Computed values

At the HSE06 (partly with r²SCAN force constants) + T-matrix and Boltzmann transport level, a Ca substitutional on In in ZnInGaO4 (space group R3m, #160) (ordered model, charge -1, no free-carrier scattering, 1e20 defects/cm³) (remark: the same calculation in r2SCAN missed its lab check on dopants that give free carriers; the defect's scattering is probably a little low; the real, disordered material conducts heat much less well) shows a mean defect-induced phonon scattering rate at 0.5 THz of 0.0099 ns⁻¹, a mean defect-induced phonon scattering rate at 1 THz of 0.14 ns⁻¹, a mean defect-induced phonon scattering rate at 1.5 THz of 0.69 ns⁻¹, a mean defect-induced phonon scattering rate at 2 THz of 1.9 ns⁻¹, a mean defect-induced phonon scattering rate at 3 THz of 30 ns⁻¹ and a mean defect-induced phonon scattering rate at 4 THz of 21 ns⁻¹.
At the harmonic transition-state theory on rev-vdW-DF2 level, the reaction SiH4* → SiH3* + H* on Mo(110) precovered with 2.9 (CH3)3CN per nm² (1.75 nm² cell) (remark: this method missed its lab check on clean surfaces' barriers; an adsorbed state may be short-lived) shows a common logarithm of the rate constant of the back reaction in s⁻¹ per site, at 300 °C and unit coverages of 7.4.
At the LAK on r²SCAN geometries level, an H atom (neighbours Zn at 1.65 Å (which has 3 O), Zn at 1.66 Å (4 O), Ga at 2.18 Å (3 O); nearest O at 2.54 and 2.58 Å) at an O vacancy holding one H (charge -1; as H on metal; the missing O was bonded to 2 Ga and 1 Zn; nearest metals Ga at 1.6 Å, Ga at 1.7 Å, Zn at 2.1 Å, Zn at 2.6 Å and Zn at 3.5 Å) in amorphous Ga-Zn oxide (Ga:Zn = 1:2) (remark: such values missed their lab check, which had only other elements; a learned potential made the glass; metals trap two of the electrons, and in HSE06 such forms are almost never as stable as charge +1) shows a ²H QCC (C_Q) of -0.053 MHz and an asymmetry parameter η of the electric field gradient tensor of 0.75.
According to r²SCAN+rVV10, the etch step (*Si)GeF3 + H2O(g) → *SiH + GeF3(OH)(g) (H2O breaking the last Ge-Si back bond) on slab of Si(111) whose top-layer atoms are each capped with one H (1.15 nm² cell) has a Ge-O distance at the transition state (a bond that the reaction forms) of 1.89 Å, a Si-H distance at the transition state (a bond that the reaction forms) of 1.74 Å, an oxygen–hydrogen separation in the transition state for the bond that breaks of 1.40 Å, a germanium–silicon separation in the transition state for the bond that breaks of 2.75 Å and a lower-bound value of the transition structure's imaginary frequency of 1149 cm⁻¹.
According to r²SCAN-D4//PBE0-D3(BJ), the gas-phase reaction Y(MeCp)3 + H2O → Y(MeCp)2(OH) + MeCpH (remark: not checked against measurements; the saddle lies below the separated products; the barrier from the reactants' complex may be much higher) has an enthalpy of activation at 298 K (one step, relative to separated reactants) of -13.6 kJ/mol.
According to rev-vdW-DF2 on r²SCAN+rVV10 geometries, one Cl2 molecule in porous organosilicate glass (SiCOH) with two methyl groups to three Si (modelled as Si27C18O45H54) (at one cell's bottleneck, centred 2.9 Å from the nearest atom of the undisturbed glass, closest contact Cl to H 3.04 Å) (remark: not checked against measurements; the glass is a bond-switching model; for the intact gas, which may also react with the glass; what the saddle joins is unconfirmed; one of the path's saddles is unconfirmed, so the barrier may be too low; the top is approximate, as no saddle converged) has an ETS − E_gas for permeation (TS: highest point of the easiest path through the glass, gas: free-gas reference state) of -0.25 eV and a diffusion activation energy ED (maximum along the most favourable pathway through the glass, measured from the most stable site) of 0.16 eV.
At the r²SCAN+rVV10 level, the N interstitial in cubic InP (space group F-43m, #216) (remark: the spin is unsure; a lower state may be missing) shows a number of unpaired electrons in the 0 charge state of 1 and an on-site magnetic moment of N in the 0 charge state, integrated over the PAW sphere of 0.18 μ_B.
At the r²SCAN-D4/SMD//B3LYP-D4 with no outer waters level, the aqueous conversion of [Zr(OH)5(H2O)]⁻ (distorted octahedral, singlet) to [Zr(OH)5]⁻ (trigonal bipyramidal, singlet) (balanced by liquid water) (remark: not checked against measurements) shows a ΔG° at 25 °C of 1.0 kJ/mol.
According to ωB97M-V//ωB97X-D3(BJ), gaseous CoCl2(PH3)⁻ (anion of: dichloro(phosphine)cobalt) has a multiplicity of the most stable spin state of 3.
According to r²SCAN, an O atom (bonded to 1 Ga and 2 Zn; 3.51 Å from the defect) at interstitial H (charge +1; as a hydroxyl; nearest metals Ga at 2.4 Å, Zn at 2.5 Å, Zn at 2.6 Å, Zn at 3.1 Å and Ga at 3.2 Å) in amorphous In-Ga-Zn oxide (In:Ga:Zn = 5:1:3) (remark: such values missed their lab check; a learned potential made the glass; includes a lasting rearrangement of the glass) has a C_Q(¹⁷O) of 3.36 MHz and an asymmetry parameter η of the electric field gradient tensor of 0.75.
At the RPBE-D3(0) on r²SCAN+rVV10 geometries level, a pristine free-standing h-BN monolayer with one F atom on its surface (remark: barely checked against measurements) shows an adsorption energy E_ads at the most favourable site (referenced to the free atom, positive means bound) of 1.80 eV and an energy relative to ½ F2 (at its deepest site) of -0.82 eV.
At the rev-vdW-DF2 level, the reaction RuCl3* → RuCl2* + Cl* on Ru(0001) (remark: this method missed its lab check; no saddle, as the path falls straight to the products; the top lies below the separated reactants or products) shows an energy barrier of the proposed pathway from the adsorbed reactant of -0.08 eV.
According to transition-state theory on HSE06-D3(BJ)//r²SCAN+rVV10, (cyclopentadienyl)tris(dimethylamido)hafnium adsorbed on a full inhibitor layer of trimethoxy(propyl)silane (bound by Si(nPr)(OMe)3 + H* → SiC5H13O2* + CH4O; 2.5 per nm²) on amorphous HfO2 surface with an OH density of 6.7 nm⁻² (1.19 nm² cell, gas at 10 Pa) (remark: not checked against measurements; one patch of a glass that a learned potential made; with estimated vibrations) has a lg θeq for molecular adsorption at 250 °C, with no reactions considered of -9.0.
At the ωB97M-V/SMD//B3LYP-D4 with no outer waters level, aqueous-phase [Cu(NO3)(OH)(H2O)3] (square pyramidal, doublet, ligand bound by 1 O; ligand, in any protonation state: nitrate) shows a Cu charge in Knizia's intrinsic atomic orbital scheme of 1.41 e, a Σq_IAO over the NO3 ligand of -0.86 e, an intrinsic atomic orbital (IAO) charge of the hydroxo ligand of -0.76 e, a mean IAO partial charge on the H₂O ligands of 0.07 e, a net atomic charge of the most positive H from IAO population analysis of 0.435 e and a net spin population (α − β) on Cu of 0.75.
According to r²SCAN+rVV10//rev-vdW-DF2, gaseous Cl5Sb in the saturated vapor over solid Sb2Cl10 (SMILES [Cl][Sb-]1([Cl])([Cl])([Cl])[Cl+][Sb-]([Cl])([Cl])([Cl])([Cl])[Cl+]1) (molecular crystal, space group P21/c, 4 formula units per primitive cell) (remark: the same calculation in rev-vdW-DF2 missed its lab check on differences between like compounds; melting and decomposition are ignored) has a mole fraction x at the 1 Torr vapor-pressure temperature of 1.
According to PBEsol, Co at the Ir(111)/3C-SiC(111) coincidence interface with Si-terminated SiC (one solute atom per 0.77 nm², matched at 4:3 surface cells, rotated by 30°, SiC strained by 1.9% and 1.9%) (remark: the same calculation in r2SCAN missed its lab check; an idealized interface, with no sites tried inside the SiC; the conductor would break within itself first; includes a transfer of charge that parted faces wouldn't have) has a Rice-Wang strengthening energy per solute atom (positive = strengthening, negative = embrittling), solute remaining on the SiC surface of 0.33 eV.